{"formula": "LaZnO₂", "sg": "P2₁/c, No. 14", "xc": "DFT-r2SCAN", "crystallographic density Dx [g/cm3]": 5.86, "energy above the lowest-energy combination of other phases [meV per atom]": 115, "cohesive energy [eV atom⁻¹]": 5.37}
{"formula": "Ba₂BiAlO₆", "sg": "Fm-3m, No. 225", "xc": "DFT-r2SCAN", "crystallographic density Dx [g/cm3]": 7.50, "energy above the lowest-energy combination of other phases [meV per atom]": 27, "cohesive energy [eV atom⁻¹]": 5.15}
{"formula": "SrSiO₃", "sg": "P4/mnc, No. 128", "case": "spin polarisation off", "xc": "DFT-r2SCAN", "crystallographic density Dx [g/cm3]": 3.46, "cohesive energy [eV atom⁻¹]": 6.16, "expt.": "SrSiO3 (monoclinic, C2/c): density = 3.65 g/cm³"}
{"formula": "LaYTiO₅", "sg": "P2₁/c, No. 14", "xc": "DFT-r2SCAN", "crystallographic density Dx [g/cm3]": 5.14, "cohesive energy [eV atom⁻¹]": 7.07}
{"formula": "Tl₃Cu₈Co₂S₈", "sg": "I4/mmm, No. 139", "xc": "DFT-r2SCAN", "crystallographic density Dx [g/cm3]": 6.64, "energy above the lowest-energy combination of other phases [meV per atom]": 40, "cohesive energy [eV atom⁻¹]": 3.68, "density of states at the Fermi energy [per eV per atom]": 0.29}
{"formula": "BaAu₃GaS₄", "sg": "P-1, No. 2", "xc": "DFT-r2SCAN", "crystallographic density Dx [g/cm3]": 6.57, "energy above the lowest-energy combination of other phases [meV per atom]": 51, "cohesive energy [eV atom⁻¹]": 3.83}
{"formula": "SrNi₄Si", "sg": "Pnma, No. 62", "xc": "DFT-r2SCAN", "crystallographic density Dx [g/cm3]": 6.46, "energy above the lowest-energy combination of other phases [meV per atom]": 65, "cohesive energy [eV atom⁻¹]": 4.45, "density of states at the Fermi energy [per eV per atom]": 0.71}
{"formula": "Ti₅Ge", "sg": "C2/m, No. 12", "case": "spin polarisation off", "xc": "DFT-r2SCAN", "crystallographic density Dx [g/cm3]": 5.12, "cohesive energy [eV atom⁻¹]": 4.82, "density of states at the Fermi energy [per eV per atom]": 0.95}
{"formula": "CoNiIr₃In₂", "sg": "P3, No. 143", "xc": "DFT-r2SCAN", "crystallographic density Dx [g/cm3]": 13.27, "energy above the lowest-energy combination of other phases [meV per atom]": 120, "cohesive energy [eV atom⁻¹]": 5.09, "density of states at the Fermi energy [per eV per atom]": 0.74}
{"formula": "Sc₇Si₃", "sg": "I4/mcm, No. 140", "xc": "DFT-r2SCAN", "crystallographic density Dx [g/cm3]": 3.14, "energy above the lowest-energy combination of other phases [meV per atom]": 54, "cohesive energy [eV atom⁻¹]": 4.81, "density of states at the Fermi energy [per eV per atom]": 0.47}
{"formula": "Au₄ZrO₄", "sg": "I-4m2, No. 119", "xc": "DFT-r2SCAN", "crystallographic density Dx [g/cm3]": 11.30, "energy above the lowest-energy combination of other phases [meV per atom]": 251, "cohesive energy [eV atom⁻¹]": 4.47}
{"formula": "AuRhGe2S6", "sg": "Pc", "xc": "r2SCAN+rVV10", "crystallographic density Dx [g/cm3]": 5.07, "energy above the lowest-energy combination of other phases [meV per atom]": 45, "cohesive energy [eV atom⁻¹]": 4.01}
{"formula": "Sr2SbF", "sg": "P42/mmc", "xc": "DFT-r2SCAN", "crystallographic density Dx [g/cm3]": 4.30, "energy above the lowest-energy combination of other phases [meV per atom]": 142, "cohesive energy [eV atom⁻¹]": 4.01}
{"formula": "W₆Ge", "sg": "P4/mmm, No. 123", "xc": "DFT-r2SCAN", "crystallographic density Dx [g/cm3]": 17.82, "energy above the lowest-energy combination of other phases [meV per atom]": 189, "cohesive energy [eV atom⁻¹]": 7.19, "density of states at the Fermi energy [per eV per atom]": 0.62}
{"formula": "LaCoGeO5", "sg": "Pbam", "case": "no spin", "xc": "r2SCAN+U+rVV10", "crystallographic density Dx [g/cm3]": 6.37}
{"formula": "TiV2O6", "sg": "C2/m", "xc": "r2SCAN+U", "crystallographic density Dx [g/cm3]": 4.27, "energy above the lowest-energy combination of other phases [meV per atom]": 44}